First-principles data

Task: estimate the HSE06+D3 result for δ-vanadium mononitride.
Answer: theoretical least direct gap 1.44 eV

Task: estimate the r²SCANh result for spinel CdFe2O4 (Fd-3m).
Answer: spin moment of Fe 4.02 μB